{"compound": "cubic copper bismuth oxide (Cu6BiO8)", "space_group": "Fm-3m", "system": "neutral copper interstitial (Cu_i), 30-atom host supercell", "method": "HSE12", "DOS within ~0.4 eV of E_F [states/eV per atom]": 0.364}
{"compound": "rhombohedral intermetallic SrMg2Zn2In2", "space_group": "R-3m", "method": "r²SCAN", "E_form [eV/atom]": -0.27}
{"compound": "tetragonal intermetallic HfNbMn2(110) slab", "space_group": "P4/mmm", "system": "6.5 Å thick", "method": "PBEsol", "net magnetic moment μ [μB/atom]": 0.63}
{"compound": "tetragonal aluminum phosphide (AlP)", "space_group": "P4_2/mnm", "system": "(001) surface plane, 7.8 Å thick", "method": "HISS", "E_vac − E_VBM [eV]": 6.53}
{"compound": "orthorhombic W3GeSi5", "space_group": "Fmm2", "system": "bismuth substituting for silicon (Bi_Si) (next to 1 Ge, 4 Si and 5 W), 1 of 15 replaced", "method": "r2SCAN+D3(BJ)", "DOS within ~0.4 eV of E_F [states/eV per atom]": 0.158}
{"compound": "Zr8NO3", "space_group": "C2/m", "method": "r2SCAN-L", "DOS within ~0.4 eV of E_F [states/eV per atom]": 0.468}
{"compound": "tetragonal rubidium sodium nickel oxide (RbNa2NiO2)", "space_group": "I4/mmm", "method": "r²SCAN", "remark": "doubtful: the run may have ended in a false, metastable or unconverged electronic or spin state", "calculated band gap E_g [eV]": 0.00}
{"compound": "trigonal zirconium iron copper phosphide (Zr3Fe2Cu2P4)", "space_group": "P-3m1", "system": "tantalum substituting for zirconium (Ta_Zr) (next to 6 Cu and 6 P), 1 of 9 replaced", "method": "r²SCAN", "lattice constant a [angstrom]": 3.724, "lattice constant c [angstrom]": 13.28, "avg. dopant–NN distance (12 neighbors) [angstrom]": 2.800, "relative change in volume per atom [%]": -0.984}
{"compound": "trigonal calcium manganese arsenide (CaMn2As2)", "space_group": "P-3m1", "system": "silicon substituting for arsenic (Si_As), 1 of 12 replaced", "method": "r²SCAN", "remark": "doubtful", "total spin magnetic moment of the cell [μ_B]": 0.398, "largest local magnetic moment (spin contribution) [μ_B]": 4.168}
{"compound": "hexagonal intermetallic LuAuIn", "space_group": "P-62m", "method": "r²SCAN", "DOS within ~0.2 eV of E_F [states/eV per atom]": 0.269}
{"compound": "SnPtS2Se2", "system": "neutral selenium vacancy (V_Se) (next to 1 Pt and 2 Sn) in a sheet, 36-atom host supercell", "method": "HISS+SOC", "remark": "doubtful", "EA [eV]": 4.37}
{"compound": "orthorhombic magnesium molybdenum tungsten nitride (Mg4Mo3WN8)", "space_group": "Imm2", "method": "SevenNet-0 (machine-learned potential)", "volume per atom [Å³/atom]": 9.9}
{"compound": "SnGe2Si5", "space_group": "P3m1", "system": "neutral Ge interstitial, 48-atom cell", "method": "r²SCAN", "DOS within ~0.4 eV of E_F [states/eV per atom]": 0.203}
{"compound": "RuNiCuAl2", "space_group": "I4mm", "system": "(110) surface, 6.3 Å film", "method": "PET-OMat-S (machine-learned potential)", "surface energy [J/m^2]": 1.78}
{"compound": "orthorhombic barium cadmium sulfide (BaCdS2)", "space_group": "Pnma", "system": "(001) surface plane, 20.7 Å thick", "method": "HISS", "calculated minimum direct energy gap [eV]": 2.893}
{"compound": "tetragonal palladium silicide (Pd2Si)", "space_group": "P4/nmm", "system": "neutral silicon vacancy (V_Si), 24-atom cell, Si-rich growth conditions", "method": "PET-OMat-S (machine-learned potential)", "defect formation enthalpy ΔH_f [eV]": 2.25}